Q: What does r2SCAN meta-GGA give for Ba4Au2In (#65)?
A: The worst-axis resistivity scaling figure of merit ρ0 × λ is 29.9 ×10⁻¹⁶ Ω m².

Q: What does r2SCAN meta-GGA give for Zr4C2O (#12)?
A: The ε2^inter(3 eV) is 11 and the ε2^inter(5 eV) is 9.9.

Task: estimate the r2SCAN+rVV10 result for C10H28ClN5O11S (#5).
Answer: N 2p electron count per atom (filled states) 3.5, centroid of the occupied N 2p PDOS (E_VBM = 0) -7.20 eV, S 3p electron count per atom (filled states) 1.2, centroid of the occupied S 3p PDOS (E_VBM = 0) -5.89 eV, Cl 3p electron count per atom (filled states) 5.7 and centroid of the occupied Cl 3p PDOS (E_VBM = 0) -0.61 eV

Q: What does r2SCAN+U give for CaLaCrTaO6 (#7)?
A: The bulk modulus B is 129 GPa.

Q: What does r2SCAN meta-GGA give for LaCu3Au2 (P6/mmm)?
A: The ε2^inter(0.5 eV) is 60, the ε2^inter(0.75 eV) is 47, the ε2^inter(1 eV) is 27, the ε2^inter(1.25 eV) is 17, the ε2^inter(1.5 eV) is 12 and the ε2^inter(2 eV) is 9.1.

Q: What does r2SCAN+rVV10 give for KLiThS3 (#63)?
A: The first-order pressure coefficient of the electronic gap is -81.6 meV/GPa, the computed hydrostatic deformation potential of the gap (dE_g/dlnV) is 2.34 eV, the computed slope of the minimum direct gap vs. ln(V/V0) is 2.08 eV and the bulk modulus (K) is 28.7 GPa.

Task: estimate the r2SCAN meta-GGA result for LaRhP2 (#166).
Answer: electronic density of states at the Fermi level N(EF) 0.016 per eV per atom

Task: estimate the r2SCAN+rVV10 result for C5H11CoNO7S (#4).
Answer: N 2p electron count per atom (filled states) 3.7, centroid of the occupied N 2p PDOS (E_VBM = 0) -6.37 eV, H 1s electron count per atom (filled states) 0.5, centroid of the occupied H 1s PDOS (E_VBM = 0) -7.91 eV, Co 3d electron count per atom (filled states) 7.2 and centroid of the occupied Co 3d PDOS (E_VBM = 0) -1.87 eV